Computed values

MnPtNi6 (P4/mmm) was studied in optB88-vdW, where its volume per atom equals 11.7 Å^3/atom.